Calculated properties

## In<sub>3</sub>SbS<sub>6</sub> (space group P2<sub>1</sub>/m), (201) facet
r2SCAN+rVV10 results
surface energy: 0.30 J/m2

## TiSn<sub>3</sub>O<sub>8</sub> (space group Immm), (001) facet
r2SCAN results
surface energy: 1.02 J/m2

## ZrMn4Si2 (space group P42/mnm), (210) surface
r2SCAN results
surface energy: 1.97 J/m2

## Ba4SnSb (space group I4mm), (112) surface
r2SCAN results
surface energy: 0.41 J/m2

## Ti2CuSi2 (space group C2/m), (311) surface
r2SCAN results
surface energy: 1.95 J/m2

## C<sub>2</sub>F<sub>4</sub> (tetrafluoroethylene) (space group P2<sub>1</sub>/c), (012) facet
r2SCAN+rVV10 results
surface energy: 0.13 J/m2

## K<sub>2</sub>TeS<sub>2</sub> (space group Cmc2<sub>1</sub>), (021) facet
r2SCAN+rVV10 results
surface energy: 0.34 J/m2

## Sm<sub>2</sub>TlTe (space group Cmcm), (010) facet
r2SCAN results
surface energy: 0.42 J/m2